Within r²SCAN+SOC, ordered Cd₀.₅Zn₀.₅S (space group Pna2₁, #33) (remark: doubtful: it includes the strain energy of another functional's geometry) is found to have a ΔE_f of -0.9 eV/atom.
A Mo-for-Sc substitution in Sc₂AsSe (space group P6₃/mmc, #194) (substituted fraction x = 1/16) was studied in r2SCAN, where its a-axis lattice constant equals 3.831 Å, its c lattice constant equals 12.81 Å, its mean dopant-site bond length (CN = 6) equals 2.705 Å and its atomic volume change ΔΩ/Ω_0 equals -1.245 %.
Within PBEsol, a neutral Ti vacancy (site 2 of 5) in Ti5Mo3N4 (space group Pmm2) (24-atom cell, from the pure elements) is found to have a ΔE_f of 3.5 eV.
Within PBEsol, a neutral Ga-on-N antisite defect in Zr₄GaPN₂ (space group P-6m2, #187) (periodic cell with 32 atoms) is found to have a density of states within about 0.4 eV of the Fermi energy of 0.294 states/eV per atom.
Within r2SCAN, SnSi₂Ge₃ (space group P-4m2, #115) is found to have an a-axis lattice constant of 4.051 Å and a c lattice constant of 17.25 Å.
Within HSE06, a neutral B-on-Pd antisite defect in MgRh₂PdB (space group P4/mmm, #123) (periodic cell with 30 atoms) is found to have a density of states within about 0.4 eV of the Fermi energy of 0.459 states/eV per atom.
A neutral Cu-on-Zn antisite defect in Hf₃Cu₂Zn₃ (space group P-62m, #189) (periodic cell with 24 atoms) was studied in rev-vdW-DF2, where its density of states within about 0.4 eV of the Fermi energy equals 0.778 states/eV per atom.
Neutral F in an interstitial position in Cs₂MnSe₂ (space group Ibam, #72) (30-atom supercell, referenced to the pure elements) was studied in HSE06 (remark: not the ground state; doubtful: it includes the strain energy of another functional's geometry), where its ΔE_f equals -2.3 eV.